First-principles data

Br<sub>2</sub>ITl<sub>3</sub> (#71) / DFT (LDA) / volume per atom: 34.8 Å^3/atom
GeNi<sub>2</sub>SbY (#107) / DFT-HSE06 / wavenumber of the lowest-lying optical phonon at the Brillouin zone centre (negative if imaginary): 51.21 cm-1
LiInTe<sub>2</sub> (lithium indium telluride) (#164), +1.5% strain along [11-20], no Poisson relaxation / GW (G₀W₀@HSE06) / calculated band-gap energy: 0.95 eV; vs expt.: unstrained LiInTe2 (tetragonal, I-42d): band gap = 1.5 eV (direct)
cadmium carbide Cd<sub>2</sub>C<sub>3</sub> (#12) / RPA@r2SCAN / enthalpy of formation: 0.83 eV/atom